Crystal & Symmetry & Case & Method & Remark & Result \\
\hline
IrO2 & P42/mnm & interstitial N diffusion, in its stable configuration N displaces O and occupies its site, at the highest-energy transition state for 3D diffusion, N coordinated by 2 O and 2 Ir & r²SCAN & - & shortest N-O distance 1.78 Å; shortest N-Ir distance 1.95 Å; distance of N from the nearest ideal O site 1.28 Å; length of N's hop 2.32 Å \\
RuO2 & P42/mnm & N migration by the interstitial mechanism, at rest N takes a site of O and pushes that atom out, at the highest saddle for diffusion in three dimensions, N next to 2 O and 2 Ru & r²SCAN & run without spin, though r2SCAN would give the crystal moments & shortest N-O distance 1.73 Å; shortest N-Ru distance 1.87 Å; distance of N from the nearest ideal O site 1.28 Å; length of N's hop 1.42 Å \\